| formula | case | theory | remark | result |
|---|---|---|---|---|
| hydroxylated α-Al2O3(0001), with 15.3 bridging OH per nm² | reaction O-H* + GeF4 → O-GeF3* + HF (first ligand exchange), 1.37 nm² cell | HSE06-D3(BJ)//r2SCAN+rVV10 | r2SCAN+rVV10 missed its lab check on barriers; the path ends above the lowest product, and the step's own rise may be far lower | overall activation energy (maximum energy increase from any state to any later state, including desorption) 0.99 eV |
| Si(100) (2×1) surface with two H per dimer, one on each dimer atom | reaction Si-H* + FeCp2 → Si-Fe(C5H5)* + CpH (ligand exchange on a hydrogen-ended surface), 1.18 nm² cell | HSE06-D3(BJ)//r2SCAN+rVV10 | not checked against measurements; a spin crossing wasn't calculated; its electronic state is in doubt | overall activation energy, largest rise from any state to a later one, with desorption included 2.16 eV |
| Ru(10-10) with 1.1 Cl per nm² on its terrace | etch step *RuOCl2 + *Cl → RuOCl3(g) (the Ru is an adatom, and takes Cl from the terrace), 0.92 nm² cell | r2SCAN+rVV10 | not checked against measurements; r2SCAN+rVV10's magnetism here may be an artefact; the open-shell product is less sure | overall energy barrier, desorption included (largest energy rise from any state to any later state) 8.27 eV |
| hydroxylated anatase TiO<sub>2</sub>(001) surface with a terminal OH density of 4.7 nm⁻² | reaction O-H* + MoO2Cl2 → O-MoO2Cl* + HCl (first ligand exchange), 1.28 nm² cell | rev-vdW-DF2//r2SCAN+rVV10 | r2SCAN+rVV10 missed its lab check on barriers; a more strongly bound state lies off this path; the path ends above the lowest product, and the step's own rise may be far lower | overall activation energy, largest rise from any state to a later one, with desorption included 0.68 eV |
| ScF3(100) at its fivefold site | ligand transfer F* + SiCl(CH3)3 → Cl* + SiF(CH3)3, which hands Cl to a top Sc atom (originally bonded to 5 F), 1.62 nm² cell | rev-vdW-DF2//r2SCAN+rVV10 | r2SCAN+rVV10 missed its lab check on barriers; a more strongly bound state lies off this path | overall energy barrier, desorption included (largest energy rise from any state to any later state) 0.81 eV |
| outward F diffusion at PtSi(011) (Si-terminated) | axes b < a < c, the most weakly bound atom of an adsorbed layer of 5.1 F atoms/nm² (4 per cell), with the others left on the surface, from its most stable site up to 2.37 Å deep to that on the surface | RPBE on rescaled rev-vdW-DF2 geometries | not checked against measurements; the saddle leads to a state with a displaced host atom | effective barrier for the overall process, ZPE not included 1.22 eV |
| outward diffusion of N at the Si-terminated tetragonal WSi2(112) surface | the most weakly bound atom of an adsorbed layer of 4.8 N atoms/nm² (4 per cell), with the others left on the surface, from its most stable site 2.15 to 4.3 Å deep to that up to 2.15 Å deep | r2SCAN+rVV10 on rescaled rev-vdW-DF2 geometries | not checked against measurements | effective barrier for the overall process, ZPE not included 0.63 eV |
| hydroxylated β-Ga<sub>2</sub>O<sub>3</sub>(010) with 5.8 terminal and 5.8 bridging OH/nm² | reaction OH* + HCOOH → O2CH* + H2O (surface group's replacement), 1.37 nm² cell | RPBE//r2SCAN+rVV10 | not checked against measurements; no saddle was found; the barrier from the intact adsorbed state is unknown | overall activation energy, largest rise from any state to a later one, with desorption included 0.15 eV |
| C in-diffusion at Al-terminated NiAl(100) | 1.5 C atoms/nm², from its most stable site on the surface to that up to 2.15 Å deep | r2SCAN+rVV10 on rescaled rev-vdW-DF2 geometries | not checked against measurements; the saddle leads to a state with a displaced host atom | effective barrier for the overall process, ZPE not included 2.49 eV |
| outward diffusion of F at the Co/Si-terminated CoSi2(110) surface | the most weakly bound atom of an adsorbed layer of 4.9 F atoms/nm² (4 per cell), with the others left on the surface, from its most stable site 2.15 to 4.3 Å deep to that up to 2.15 Å deep | RPBE on rescaled rev-vdW-DF2 geometries | not checked against measurements; metastable, as a structure with another adatom moved lies lower | effective barrier for the overall process, ZPE not included 0.88 eV |
| 5-coordinate surface site on α-AlF<sub>3</sub>(01-12) | ligand transfer F* + SiCl3(CH3) → Cl* + SiFCl2(CH3), which hands Cl to a top Al atom (originally bonded to 5 F), 1.92 nm² cell | RPBE//r2SCAN+rVV10 | r2SCAN+rVV10 missed its lab check on barriers; a more strongly bound state lies off this path; the ligand ends on another atom | overall energy barrier, desorption included (largest energy rise from any state to any later state) 1.05 eV |
| amorphous form of HfOF<sub>2</sub> | ligand transfer F* + BCl3 → Cl* + BFCl2, which hands Cl to a top Hf atom (originally bonded to 6 F), 1.39 nm² cell | r2SCAN+rVV10 | this method missed its lab check on barriers; a lower path may exist; a more strongly bound state lies off this path; one site of one small amorphous model; the barrier may be largely the molecule's release from another site | overall energy barrier, desorption included (largest energy rise from any state to any later state) 0.54 eV |
| hydroxylated monoclinic HfO2(-111), with 2.3 terminal OH and 2.3 bridging OH per nm² | reaction O-H* + NbCl5 → O-NbCl4* + HCl (first ligand exchange), 1.31 nm² cell | RPBE//r2SCAN+rVV10 | r2SCAN+rVV10 missed its lab check on barriers; a surface atom is also pulled from its site; other bonds change too; the path ends above the lowest product, and the step's own rise may be far lower; the saddle covers only part of the step | overall activation energy (maximum energy increase from any state to any later state, including desorption) 0.79 eV |
| GaP (110) surface, no adsorbates | etch step *Ga + *PH2 + HCl(g) → *Ga-Cl + PH3(g) (HCl turning PH2 into PH3; once the site has reacted with 2 HCl), 1.25 nm² cell | ωB97M-V//r2SCAN+rVV10 | not checked against measurements; a better way to the gas may need less; a lower path may exist; the saddle may be that of another motion | overall energy barrier, desorption included (largest energy rise from any state to any later state) 1.01 eV |
| inward O diffusion at stepped Ir(211) | the most weakly bound atom of an adsorbed layer of 5.5 O atoms/nm² (4 per cell), with the others left on the surface, from its most stable site up to 2.15 Å deep to that 2.15 to 4.3 Å deep | RPBE on rescaled rev-vdW-DF2 geometries | not checked against measurements | effective barrier for the overall process, ZPE not included 3.16 eV |
| a-InGaZnO<sub>4</sub> surface, OH coverage 6.9 nm⁻² | reaction O-WCl4* + H2O → O-WCl3(OH)* + HCl (co-reactant's ligand exchange; following O-H* + WCl5 → O-WCl4* + HCl; the grafted W is bonded to one O and one OH of the surface), 1.16 nm² cell | HSE06-D3(BJ)//r2SCAN+rVV10 | r2SCAN+rVV10 missed its lab check on barriers; a higher saddle may lie on the way; a lower path may exist; charge probably enters the slab's conduction band, so it's sensitive to the k-mesh and method; its electronic state is in doubt; one patch of a glass that a learned potential made; other bonds change too; the barrier may be largely the molecule's release from another site; the reference surface relaxed to a lower form; the starting fragment isn't quite the equation's | overall activation energy, largest rise from any state to a later one, with desorption included 1.80 eV |
| inward diffusion of C at the stepped Rh(211) surface | 1.4 C atoms/nm², from its most stable site up to 2.15 Å deep to that 2.15 to 4.3 Å deep | rev-vdW-DF2 | this method missed its lab check | effective barrier for the overall process, ZPE not included 2.06 eV; barrier zero-point correction ΔZPE 0 eV; pre-exponential factor k<sub>0</sub> of the rate coefficient at 300 °C 6.4e+12 s⁻¹ |
| fluorinated rutile SnO<sub>2</sub> (110) facet with 9.3 × 10¹⁴ F atoms/cm² | ligand transfer F* + AlCl(CH3)2 → Cl* + AlF(CH3)2, which hands Cl to a top Sn atom (originally bonded to 5 O and 1 F), 1.29 nm² cell | HSE06-D3(BJ)//r2SCAN+rVV10 | r2SCAN+rVV10 missed its lab check on barriers; a barrierless path may exist; a higher saddle may lie on the way; a lower path may exist; its electronic state is in doubt; other bonds change too; sensitive to the slab's thickness; the path was followed in a higher electronic state; the products lie above the transition state; the saddle covers only part of the step | overall energy barrier, desorption included (largest energy rise from any state to any later state) 1.42 eV |
| outward migration of fluorine at W(100) | 1.2 F atoms/nm², from its most stable site 2.15 to 4.3 Å deep to that up to 2.15 Å deep | RPBE on rescaled rev-vdW-DF2 geometries | not checked against measurements | effective barrier for the overall process, ZPE not included 0.06 eV |
| β-Si3N4(0001) with 6.0 NH2 and 6.0 NH per nm² | reaction N-H* + N-Ga(NH2)2* → (N)2Ga(NH2)* + NH3 (condensation; following N-H* + GaMe3 → N-GaMe2* + CH4 and then N-GaMe2* + NH3 → N-GaMe(NH2)* + CH4 and then N-GaMe(NH2)* + NH3 → N-Ga(NH2)2* + CH4; the grafted Ga is bonded to one N and one NH2 of the surface), 1.50 nm² cell | r2SCAN+rVV10 | not checked against measurements; a higher saddle may lie on the way; the path ends above the lowest product, and the step's own rise may be far lower; the saddle covers only part of the step | overall activation energy (maximum energy increase from any state to any later state, including desorption) 1.02 eV |
| LaF<sub>3</sub>(0001) surface | ligand transfer F* + AlCl(CH3)2 → Cl* + AlF(CH3)2, which hands Cl to a top La atom (originally bonded to 9 F; already with 2 Cl in place of as many F), 1.33 nm² cell | HSE06-D3(BJ)//r2SCAN+rVV10 | r2SCAN+rVV10 missed its lab check on barriers; a higher saddle may lie on the way; a lower path may exist; a more strongly bound state lies off this path; the saddle may be that of another motion | overall energy barrier, desorption included (largest energy rise from any state to any later state) 2.01 eV |